r2SCAN+rVV10 predicts that the reaction Ta-N + HF → Ta-F + H-N of one molecule with one Ta-N bond in vitreous Ta3N5 (at one 2.16 Å bond picked as typical, with the attacked Ta bonded to 7 N, and the leaving N to 4 Ta at angles of 101°, 102° and 138° to the bond, before the molecule comes) (remark: a learned potential made the glass) has a Bader atomic charge Q of the attacked tantalum centre of 2.65 e and a net Bader charge on the departing N of -1.54 e. r2SCAN+rVV10 gives the reaction Ta-O + HF → Ta-F + H-O of one molecule with one Ta-O bond in vitreous Ta2O5 (reactant complex, one representative bond of original length 2.07 Å between the attacked Ta (bound to 6 O) and the leaving O (bound to 3 Ta, at 106° and 106° to the bond)) (remark: a learned potential made the glass) a Bader atomic charge Q of the attacked tantalum centre of 2.96 e, a net Bader charge on the departing O of -1.24 e, a net atomic charge of the molecule's F from Bader analysis of -0.81 e and a net atomic charge of the transferred H from Bader analysis of 0.75 e.